amorphous TiO2 with 4.1 OH per 100 Å² of surface, dicarbonyl(cyclopentadienyl)(ethyl)ruthenium adsorbed, 1.46 nm² supercell, gas pressure 10 Pa by transition-state theory on r²SCAN+rVV10 (remark: not checked against measurements; one patch of a glass that a learned potential made) → log10 of the fractional coverage of physisorbed or chemisorbed intact molecules in equilibrium with the gas at 250 °C, not counting reactions -5.6
clean platinum (111) surface, HfCl4 adsorbed on a full inhibitor layer of butanethiol (bound by BuSH → C4H9S* + ½ H2; 5.4 per nm²), less one molecule per cell,, 1.67 nm² supercell, gas pressure 10 Pa by transition-state theory on rev-vdW-DF2//r²SCAN+rVV10 (remark: not checked against measurements; with estimated vibrations) → log10 of the fractional coverage of physisorbed or chemisorbed intact molecules in equilibrium with the gas at 250 °C, not counting reactions -10.1
a-Si3N4 slab terminated by NH2 (4.3 nm⁻²) and NH (4.3 nm⁻²), dimethylbis(methylcyclopentadienyl)hafnium adsorbed on a full inhibitor layer of acetylacetone (enol) (bound by Hacac + NH2* → C5H7O2* + NH3; 3.4 per nm²), 1.16 nm² supercell, gas pressure 10 Pa by transition-state theory on rev-vdW-DF2//r²SCAN+rVV10 (remark: not checked against measurements; one patch of a glass that a learned potential made; the slab has a lower form; with estimated vibrations) → log10 of the fractional coverage of physisorbed or chemisorbed intact molecules in equilibrium with the gas at 250 °C, not counting reactions -8.7
bare noncrystalline HfO2, HfCl4 adsorbed, 1.19 nm² supercell, gas pressure 10 Pa by transition-state theory on rev-vdW-DF2//r²SCAN+rVV10 (remark: this method missed its lab check on desorption; one patch of a glass that a learned potential made; the adsorbed molecule has a nearly broken bond) → log10 of the fractional coverage of physisorbed or chemisorbed intact molecules in equilibrium with the gas at 250 °C, not counting reactions 0.0
amorphous Al2O3 with 7.2 OH per 100 Å² of surface, Mo(C6H6)2 adsorbed on a full inhibitor layer of bis(dimethylamino)dimethylsilane (bound by SiMe2(NMe2)2 + H* → SiC4H12N* + C2H7N; 1.8 per nm²), 1.11 nm² supercell, gas pressure 10 Pa by transition-state theory on optB88-vdW//r²SCAN+rVV10 (remark: not checked against measurements; a structure isn't fully relaxed; one patch of a glass that a learned potential made; the slab has a lower form; with estimated vibrations) → log10 of the fractional coverage of physisorbed or chemisorbed intact molecules in equilibrium with the gas at 250 °C, not counting reactions -5.6
bare Si0.5Ge0.5(100), with buckled dimers (p(2×2)), SiCl4 adsorbed, 1.22 nm² cell, gas at 10 Pa by transition-state theory on optB88-vdW//r²SCAN+rVV10 (remark: not checked against measurements; one random arrangement of the alloy) → log10 of the fractional coverage of physisorbed or chemisorbed intact molecules in equilibrium with the gas at 250 °C, not counting reactions -7.1
hydroxylated monoclinic ZrO2(-111) with 4.5 bridging OH nm⁻², MoCl5 adsorbed on a full inhibitor layer of bis(dimethylamino)dimethylsilane (bound by SiMe2(NMe2)2 + H* → SiC4H12N* + C2H7N; 2.3 per nm²), 1.33 nm² supercell, gas pressure 10 Pa by transition-state theory on rev-vdW-DF2//r²SCAN+rVV10 (remark: not checked against measurements; the reference layer relaxed to a lower form; with estimated vibrations) → log10 of the fractional coverage of physisorbed or chemisorbed intact molecules in equilibrium with the gas at 400 °C, not counting reactions -10.6
clean TiN(100), bis(cyclopentadienyl)ruthenium adsorbed on a full inhibitor layer of trimethoxy(propyl)silane (bound by Si(nPr)(OMe)3 → SiC5H13O2* + CH3O*; 1.7 per nm²), less one molecule per cell,, 1.78 nm² supercell, gas pressure 10 Pa by transition-state theory on optB88-vdW//r²SCAN+rVV10 (remark: not checked against measurements; with estimated vibrations) → log10 of the fractional coverage of physisorbed or chemisorbed intact molecules in equilibrium with the gas at 250 °C, not counting reactions -3.3
amorphous Ta2O5 with 4.7 OH per 100 Å² of surface, H2 adsorbed on a full inhibitor layer of bis(dimethylamino)dimethylsilane (bound by SiMe2(NMe2)2 + H* → SiC4H12N* + C2H7N; 3.1 per nm²), 1.27 nm² supercell, gas pressure 10 Pa by transition-state theory on ωB97M-V//r²SCAN+rVV10 (remark: r2SCAN+rVV10 missed its lab check on layers' densities and losses; one patch of a glass that a learned potential made; the slab has a lower form) → log10 of the fractional coverage of physisorbed or chemisorbed intact molecules in equilibrium with the gas at 250 °C, not counting reactions -6.6
W native oxide, modeled as a-WO3 with 4.1 OH/nm², tricarbonyl(trimethylenemethane)ruthenium adsorbed on a full inhibitor layer of trimethoxy(propyl)silane (bound by Si(nPr)(OMe)3 + H* → SiC5H13O2* + CH4O; 2.0 per nm²), less one molecule per cell,, 1.46 nm² supercell, gas pressure 10 Pa by transition-state theory on r²SCAN+rVV10 (remark: not checked against measurements; one patch of a glass that a learned potential made; with estimated vibrations) → log10 of the fractional coverage of physisorbed or chemisorbed intact molecules in equilibrium with the gas at 250 °C, not counting reactions -6.6
clean molybdenum (110) surface, bis(acetylacetonato)dioxomolybdenum adsorbed on a full inhibitor layer of bis(dimethylamino)dimethylsilane (bound by SiMe2(NMe2)2 → SiC6H17N2* + ½ H2; 2.0 per nm²), 1.54 nm² supercell, gas pressure 10 Pa by transition-state theory on r²SCAN+rVV10 (remark: not checked against measurements; it binds more strongly between the inhibitors; the adsorbed precursor is ionized, so this holds only at about one per cell; with estimated vibrations) → log10 of the fractional coverage of physisorbed or chemisorbed intact molecules in equilibrium with the gas at 250 °C, not counting reactions -3.8
clean cobalt (0001) surface, tricarbonyl(trimethylenemethane)ruthenium adsorbed on a full inhibitor layer of (dimethylamino)trimethylsilane (bound by SiMe3(NMe2) → SiC5H14N* + ½ H2; 2.0 per nm²), less one molecule per cell,, 1.47 nm² supercell, gas pressure 10 Pa by transition-state theory on r²SCAN+rVV10 (remark: not checked against measurements; with estimated vibrations) → log10 of the fractional coverage of physisorbed or chemisorbed intact molecules in equilibrium with the gas at 250 °C, not counting reactions 0.0
amorphous SiO2 with 4.1 OH per nm², RuO4 adsorbed on a full inhibitor layer of HCOOH (bound by HCOOH + OH* → CHO2* + H2O; 4.1 per nm²), less one molecule per cell,, 1.45 nm² cell, gas at 10 Pa by transition-state theory on HSE06-D3(BJ)//r²SCAN+rVV10 (remark: not checked against measurements; one patch of a glass that a learned potential made; the slab has a lower form; with estimated vibrations) → log10 of the fractional coverage of physisorbed or chemisorbed intact molecules in equilibrium with the gas at 250 °C, not counting reactions -5.4
bare W(110), Mo(CO)6 adsorbed, 1.13 nm² cell, gas at 10 Pa by transition-state theory on rev-vdW-DF2//r²SCAN+rVV10 (remark: this method missed its lab check on desorption; the adsorbed molecule has a nearly broken bond) → log10 of the fractional coverage of physisorbed or chemisorbed intact molecules in equilibrium with the gas at 250 °C, not counting reactions 0.0
silicon (100) surface, 2×1 dimer reconstruction, with one hydrogen atom on each dimer atom, AsH3 adsorbed, 1.18 nm² supercell, gas pressure 10 Pa by transition-state theory on rev-vdW-DF2//r²SCAN+rVV10 (remark: not checked against measurements) → log10 of the fractional coverage of physisorbed or chemisorbed intact molecules in equilibrium with the gas at 250 °C, not counting reactions -9.2
clean copper (111) surface, tetrakis(dimethylamido)hafnium adsorbed on a full inhibitor layer of pyridine (bound by pyridine → C5H4N* + ½ H2; 4.7 per nm²), 1.48 nm² supercell, gas pressure 10 Pa by transition-state theory on r²SCAN+rVV10 (remark: not checked against measurements; with estimated vibrations) → log10 of the fractional coverage of physisorbed or chemisorbed intact molecules in equilibrium with the gas at 250 °C, not counting reactions -9.8
(0001) surface of wurtzite CoO bearing 5.7 bridging OH groups per square nanometre, representing cobalt native oxide, (cyclopentadienyl)trimethoxohafnium adsorbed, 1.40 nm² supercell, gas pressure 10 Pa by transition-state theory on rev-vdW-DF2//r²SCAN+rVV10 (remark: not checked against measurements; includes a rearrangement of the surface; this method nearly closes the oxide's gap) → log10 of the fractional coverage of physisorbed or chemisorbed intact molecules in equilibrium with the gas at 250 °C, not counting reactions -2.3
clean ruthenium (0001) surface, AlCl3 adsorbed on a full inhibitor layer of (dimethylamino)trimethylsilane (bound by SiMe3(NMe2) → SiC5H14N* + ½ H2; 1.9 per nm²), less one molecule per cell,, 1.57 nm² supercell, gas pressure 10 Pa by transition-state theory on r²SCAN+rVV10 (remark: not checked against measurements; with estimated vibrations) → log10 of the fractional coverage of physisorbed or chemisorbed intact molecules in equilibrium with the gas at 250 °C, not counting reactions 0.0